Computed values

electron-impact dissociative attachment of AlH2(PH3) gas forming AlH(PH3) and H⁻ was studied in r²SCAN-D4//ωB97X-D3(BJ) (remark: not checked against measurements), where its thermodynamic energy threshold E_thr at 0 K equals 1.96 eV. the gas-phase dissociative ionization e⁻ + HfCl3(dmp) → HfCl3⁺ + dmp + 2 e⁻ (dmp: 3-dimethylaminopropyl) was studied in B2GP-PLYP-D3(BJ)//ωB97X-D3(BJ) (remark: not checked against measurements), where its thermodynamic energy threshold E_thr at 0 K equals 12.04 eV. the gas-phase dissociative ionization e⁻ + Rh(NH2)(chd) → Rh(chd) + NH2⁺ + 2 e⁻ (chd: 1,3-cyclohexadiene) was studied in PBE0-D3(BJ)//ωB97X-D3(BJ) (remark: not checked against measurements), where its thermodynamic energy threshold E_thr at 0 K equals 14.60 eV. Within PBE0-D3(BJ)//ωB97X-D3(BJ), the gas-phase dissociative electron attachment e⁻ + P(NMe2) → P⁻ + NMe2 (remark: not checked against measurements) is found to have a thermodynamic energy threshold E_thr at 0 K of 2.04 eV. Within B2GP-PLYP-D3(BJ)//ωB97X-D3(BJ), the gas-phase ion-pair formation e⁻ + SiEt(OMe)2 → Si(OMe)2⁺ + C2H5⁻ + e⁻ (remark: not checked against measurements) is found to have a thermodynamic energy threshold E_thr at 0 K of 10.27 eV. the gas-phase dissociative ionization e⁻ + HiPr-fmd → CH3CHNHCHNCH(CH3)2⁺ + CH3 + 2 e⁻ (parent molecule: N,N'-diisopropylformamidine) was studied in PBE0-D3(BJ)//ωB97X-D3(BJ), where its thermodynamic energy threshold E_thr at 0 K equals 9.14 eV. the gas-phase dissociative ionization e⁻ + BMe(OMe) → BMe⁺ + OCH3 + 2 e⁻ was studied in r²SCAN-D4//ωB97X-D3(BJ) (remark: not checked against measurements), where its thermodynamic energy threshold E_thr at 0 K equals 13.22 eV. electron-impact dissociative attachment of GaH2Br gas forming GaHBr and H⁻ was studied in CCSD(T)//ωB97X-D3(BJ) (remark: not checked against measurements), where its thermodynamic energy threshold E_thr at 0 K equals 2.60 eV. Within ωB97M-V//ωB97X-D3(BJ), the gas-phase electron-impact dissociative ionization e + SnClI → SnCl⁺ + I + 2e (remark: not checked against measurements) is found to have a thermodynamic energy threshold E_thr at 0 K of 9.74 eV. the gas-phase ion-pair formation e⁻ + SiH2(tBu) → SiH2⁻ + tBu⁺ + e⁻ was studied in ωB97M-V//ωB97X-D3(BJ) (remark: not checked against measurements), where its thermodynamic energy threshold E_thr at 0 K equals 7.86 eV. Within r²SCAN-D4//ωB97X-D3(BJ), electron-impact ion-pair formation from gas-phase SeH(SiH3) producing SeH⁻ and SiH3⁺ (remark: not checked against measurements) is found to have a thermodynamic energy threshold E_thr at 0 K of 9.33 eV. the gas-phase dissociative electron attachment e⁻ + Ta(iPr)Cl4 → Ta(iPr)Cl3 + Cl⁻ was studied in PBE0-D3(BJ)//ωB97X-D3(BJ) (remark: not checked against measurements), where its thermodynamic energy threshold E_thr at 0 K equals 0.32 eV. electron-impact dissociative attachment of GeF3Cl gas forming GeF3 and Cl⁻ was studied in ωB97M-V//ωB97X-D3(BJ) (remark: not checked against measurements), where its thermodynamic energy threshold E_thr at 0 K equals 0.37 eV. the electron-induced heterolytic cleavage PH2(SH) → PH(SH)⁺ + H⁻ in the gas phase was studied in B2GP-PLYP-D3(BJ)//ωB97X-D3(BJ) (remark: not checked against measurements), where its thermodynamic energy threshold E_thr at 0 K equals 10.69 eV. Within B2GP-PLYP-D3(BJ)//ωB97X-D3(BJ), the gas-phase dissociative electron attachment e⁻ + AlH(NMe2) → Al(NMe2) + H⁻ (remark: not checked against measurements) is found to have a thermodynamic energy threshold E_thr at 0 K of 1.23 eV. Within ωB97M-V//ωB97X-D3(BJ), e + BeBr → Be+ + Br- + e (ion-pair production, gas phase) (remark: not checked against measurements) is found to have a thermodynamic energy threshold E_thr at 0 K of 8.82 eV. Within B2GP-PLYP-D3(BJ)//ωB97X-D3(BJ), the gas-phase dissociative ionization e⁻ + SiBr(OMe)2 → SiBr(OMe) + OCH3⁺ (rearranged) + 2 e⁻ (remark: not checked against measurements) is found to have a thermodynamic energy threshold E_thr at 0 K of 10.10 eV. the gas-phase ion-pair formation e⁻ + TiH(NHMe)3 → TiH(NHMe)2⁻ + NHMe⁺ (rearranged) + e⁻ was studied in r²SCAN-D4//ωB97X-D3(BJ) (remark: not checked against measurements), where its thermodynamic energy threshold E_thr at 0 K equals 9.64 eV. Within ωB97M-V//ωB97X-D3(BJ), dissociative ionization of gaseous AuF by electron impact to form Au⁺ + F + 2 e⁻ (remark: not checked against measurements) is found to have a thermodynamic energy threshold E_thr at 0 K of 11.98 eV. Within B2GP-PLYP-D3(BJ)//ωB97X-D3(BJ), the gas-phase dissociative electron attachment e⁻ + GeMe3(SiH3) → GeMe3⁻ + SiH3 (remark: not checked against measurements) is found to have a thermodynamic energy threshold E_thr at 0 K of 2.00 eV. the gas-phase ion-pair formation e⁻ + ZnCl(OiPr) → ZnCl⁻ + OiPr⁺ (rearranged) + e⁻ was studied in ωB97M-V//ωB97X-D3(BJ) (remark: not checked against measurements; unsure, as CCSD(T) disagrees), where its thermodynamic energy threshold E_thr at 0 K equals 6.98 eV. dissociative electron attachment to gas-phase Ru(C2H4)(CO) producing Ru(CO)⁻ and C2H4 was studied in PBE0-D3(BJ)//ωB97X-D3(BJ) (remark: not checked against measurements; a ground state's spin is unsure), where its thermodynamic energy threshold E_thr at 0 K equals 0.45 eV. electron-impact dissociative attachment of In(SiCl3)Cl2 gas forming In(SiCl3)Cl and Cl⁻ was studied in r²SCAN-D4//ωB97X-D3(BJ) (remark: not checked against measurements), where its thermodynamic energy threshold E_thr at 0 K equals 0.17 eV. Within PBE0-D3(BJ)//ωB97X-D3(BJ), the gas-phase dissociative ionization e⁻ + Nb(NtBu)H3 → Nb(NtBu)H2⁺ (rearranged) + H + 2 e⁻ (remark: not checked against measurements; a ground state's spin is unsure) is found to have a thermodynamic energy threshold E_thr at 0 K of 9.74 eV. the gas-phase electron-impact dissociative ionization e + MoCl2(OH) → MoCl(OH)⁺ + Cl + 2e was studied in r²SCAN-D4//ωB97X-D3(BJ) (remark: not checked against measurements), where its thermodynamic energy threshold E_thr at 0 K equals 12.03 eV. the gas-phase dissociative electron attachment e⁻ + Sn(SiMe3)Cl3 → Sn(SiMe3)Cl2 + Cl⁻ was studied in r²SCAN-D4//ωB97X-D3(BJ) (remark: not checked against measurements), where its thermodynamic energy threshold E_thr at 0 K equals 0.09 eV. Within CCSD(T)//ωB97X-D3(BJ), the gas-phase ion-pair formation e⁻ + GeH3(SiMe3) → GeH2(SiMe3)⁺ + H⁻ + e⁻ (remark: not checked against measurements) is found to have a thermodynamic energy threshold E_thr at 0 K of 9.72 eV. Within CCSD(T)//ωB97X-D3(BJ), the gas-phase dissociative ionization e⁻ + Mg(EtCp) → Mg⁺ + EtCp + 2 e⁻ (remark: not checked against measurements) is found to have a thermodynamic energy threshold E_thr at 0 K of 9.53 eV. Within CCSD(T)//ωB97X-D3(BJ), the electron-induced heterolytic cleavage SiHBr → SiH⁺ + Br⁻ in the gas phase (remark: not checked against measurements) is found to have a thermodynamic energy threshold E_thr at 0 K of 8.35 eV. Within B2GP-PLYP-D3(BJ)//ωB97X-D3(BJ), electron-impact ion-pair formation from gas-phase (SiF3)2O producing SiF3O⁻ and SiF3⁺ (parent molecule: hexafluorodisiloxane) (remark: not checked against measurements) is found to have a thermodynamic energy threshold E_thr at 0 K of 11.11 eV. the gas-phase dissociative electron attachment e⁻ + SnMeI → SnMe⁻ + I was studied in PBE0-D3(BJ)//ωB97X-D3(BJ) (remark: not checked against measurements), where its thermodynamic energy threshold E_thr at 0 K equals 1.92 eV. Within PBE0-D3(BJ)//ωB97X-D3(BJ), the gas-phase dissociative electron attachment e⁻ + RhCp(CO)(py) → Rh(CO)(py) + Cp⁻ (py: pyridine) (remark: not checked against measurements; an electronic state is unsure) is found to have a thermodynamic energy threshold E_thr at 0 K of 1.22 eV.